Calculated properties

crystal  symmetry  case  method  work function Φ [eV]
CsPd2P4  I4/mmm, no. 139  (110)-oriented surface  r2SCAN  3.15
Hf8In4N5  R-3m, no. 166  (0001)-oriented surface  r2SCAN  3.95
Zr2Ge3  Pmmn, no. 59  (113)-oriented surface  r2SCAN  4.21
Pt3AuPb4  P-3m1, no. 164  (11-21)-oriented surface  r2SCAN  4.26
LaThB4C2  R-3m, no. 166  (0001)-oriented surface  PBEsol  2.35
KNa3  P6_3/mmc, no. 194  (20-21)-oriented surface  r2SCAN  2.54
Pb10Ir6O27  R3m  (11-20) surface  r2SCAN  5.13
LiThCu4  F-43m, no. 216  (100)-oriented surface  r2SCAN  3.51
Ca3IrN  Cmcm, no. 63  (110)-oriented surface  r2SCAN  2.52
HfGe  Pnma, no. 62  (210)-oriented surface  r2SCAN  4.17
Ho3Er3Ta4B20  P6/mmm, no. 191  (0001)-oriented surface  r²SCAN+rVV10  3.50
Y3Zr2Sn3  P6_3/mcm, no. 193  (11-22)-oriented surface  r2SCAN  3.51
VNi2Be  P4/mmm, no. 123  (102)-oriented surface, spin-restricted  r2SCAN  5.04
CaNi2Zn3  P6/mmm, no. 191  (21-30)-oriented surface, spin-restricted  r2SCAN  3.39
HfPtGe  P6_3mc, no. 186  (10-10)-oriented surface  r2SCAN  3.69
Zr2N  I4_1/amd, no. 141  (101)-oriented surface  r²SCAN+rVV10  3.01